Q: What does WC give for ordered Cu2Te0.5Se2.5 (Pmmn, #59)?
A: The density of states within about 0.4 eV of the Fermi energy is 0.582 states/eV per atom.

Task: estimate the r²SCAN result for a neutral Au vacancy (site 3 of 3) in Mg2Sc2Au3Zn (P-4m2) (32-atom cell).
Answer: density of states within about 0.4 eV of the Fermi energy 0.499 states/eV per atom

Q: What does HSE give for In_Al in HfRhAl (Pnma, #62) (1 in 8)?
A: The density of states within about 0.4 eV of the Fermi energy is 0.346 states/eV per atom.

Q: What does HSE give for Co_Rh in IrRh3 (Pm-3m, #221) (1 in 24)?
A: The density of states within about 0.4 eV of the Fermi energy is 0.817 states/eV per atom, the spin polarization P close to the Fermi level is 4.87 %, the net spin magnetization integrated over the cell is 0.716 Bohr magnetons and the largest atomic spin magnetic moment is 2.429 Bohr magnetons.

Q: What does HSE12s give for Pt_Ru (13-fold site) in MoRu3Si2 (P4/mmm, #123) (1 in 12)?
A: The density of states within about 0.4 eV of the Fermi energy is 0.240 states/eV per atom.

Task: estimate the HSE result for Ag_Si in hexagonal Ti5Si3 (1 in 12).
Answer: density of states within about 0.4 eV of the Fermi energy 0.450 states/eV per atom

Q: What does GAM give for Hf_Cu^0 in HfCu4Zn (F-43m, #216) (24-atom cell)?
A: The density of states within about 0.4 eV of the Fermi energy is 0.446 states/eV per atom.

Task: estimate the LDA result for Se_P in YNiP2 (I-4m2, #119) (1 in 18).
Answer: density of states within about 0.4 eV of the Fermi energy 0.320 states/eV per atom

Task: estimate the HSE result for MgCo6Zn6 (C2/m, #12).
Answer: density of states within about 0.4 eV of the Fermi energy 0.234 states/eV per atom, spin polarization P close to the Fermi level 22.33 % and largest atomic spin magnetic moment 1.873 Bohr magnetons

Q: What does GGA-PBEsol give for MgNb17C9 (Cm)?
A: The density of states within about 0.4 eV of the Fermi energy is 0.512 states/eV per atom.

Q: What does r²SCAN give for v_Ti^0 in TiRhCo2 (P4/mmm, #123) (32-atom cell)?
A: The density of states within about 0.4 eV of the Fermi energy is 0.740 states/eV per atom, the spin polarization P close to the Fermi level is -66.70 %, the net spin magnetization integrated over the cell is 24.92 Bohr magnetons and the largest atomic spin magnetic moment is 1.799 Bohr magnetons.

Q: What does SOGGA give for Ru_Si^0 in Sc3Ru4Si (P4/mmm, #123) (32-atom cell)?
A: The density of states within about 0.4 eV of the Fermi energy is 0.847 states/eV per atom.

Q: What does HSE give for v_Ti^0 (site 2 of 2) in Ti4Nb3N7 (C2/m, #12) (42-atom cell)?
A: The density of states within about 0.4 eV of the Fermi energy is 0.261 states/eV per atom.

Task: estimate the sX-LDA result for La3Cu2Al3 (P21/m, #11).
Answer: density of states within about 0.4 eV of the Fermi energy 0.696 states/eV per atom

Task: estimate the r²SCAN result for Cu_Zn in Mg2Zn3Al (R-3m, #166) (1 in 12).
Answer: density of states within about 0.4 eV of the Fermi energy 0.299 states/eV per atom

Q: What does r²SCAN give for S_P in Ti8C3P2N3 (P-3m1, #164) (16.7% S)?
A: The density of states within about 0.4 eV of the Fermi energy is 0.301 states/eV per atom.